Simulation summary

Calculations on the (010) orthorhombic FeNi2Pd3 surface (Cmmm) with r²SCAN yield an E_vac − EF of 4.67 eV.

Calculations on TaCr2 (P63/mmc) with r²SCAN yield a crystal density of 11.53 g/cc, a signed distance to the hull of all other phases (positive above) of 72 meV atom⁻¹, a cohesive energy per atom of 4.91 eV per atom and a D(EF) of 0.76 per eV per atom. As measured, it has a density of 11.2 g/cm³ (C14).

Calculations on NaBiTiO4 (P21/c) with r²SCAN+rVV10 yield a magnetization M of 0.00 Bohr magnetons per atom.

Calculations on orthorhombic Cs6Ag3Ta2SbTe12 (Fddd) with r²SCANh yield a magnetization M of 0.00 Bohr magnetons per atom.